Computed values

Compound; Symmetry; System; Method; Remark; Interstitial C–vacancy binding energy without zero-point correction (positive = attractive) [eV]; C–vacancy binding energy (relative to interstitial C, positive for attraction, with r2SCAN ZPE correction) [eV]
niobium mononitride (NbN); No. 187; C bound to the N vacancy, C adjacent to 6 Nb and 2 N; RPBE on rescaled r²SCAN geometries; not checked against measurements; 7.42; 7.45